Computed values

* Ca3Sn2O7 [No. 36]: HSE06 calculated direct gap E_g^dir 4.52 eV, calculated E_g (with SOC) 4.50 eV, theoretical density 5.00 g/cm³, energy relative to competing phases 22 meV/atom
* Sb2TeSe2 [No. 166]: HSE06 calculated energy band gap 0.7 eV
* Rb8Na16NbSb7Se32 [I-42m]: HSEsol cell volume per atom 31 Å3/atom
* CaCu2V2O8 [P21/c], neutral O vacancy: r2SCAN+U change in total cell magnetization due to one vacancy 0.38 Bohr magnetons